MgY2SiN4 in I-42m; TASK; hole mass (harmonic mean over directions) 1.594 m_e
Bi4STe5 in Cm; GLLB-SC; hole mass (harmonic mean over directions) 0.206 m_e
Ge2SeTe in Cm; rev-vdW-DF2; hole mass (harmonic mean over directions) 0.419 m_e; shear modulus (Hill average) 15.66 GPa; Young's modulus (Hill average) 39.51 GPa; median energy of the optical transitions 2.219 eV; Poisson's ratio (Hill average) 0.262
Li5PTe in P4/mmm, with the lattice vectors of Li5PSe; OFR2; hole mass (harmonic mean over directions) 0.466 m_e
Mg3Cd5S8 in R3m; r2SCAN; hole mass (harmonic mean over directions) 0.660 m_e
Mg3CrO6 in R3; r2SCAN; hole mass (harmonic mean over directions) 1.470 m_e; shear modulus (Hill average) 61.08 GPa; Young's modulus (Hill average) 159.3 GPa; elastic constant C11 256.7 GPa; elastic constant C12 97.68 GPa
CdS in P63mc; GLLB-SC; hole mass (harmonic mean over directions) 0.408 m_e [measured: CdS (wurtzite, P63mc): hole mass 0.8 m_e]
In3Al4As6Sb in Imm2; r2SCAN (remark: doubtful); hole mass (harmonic mean over directions) 0.438 m_e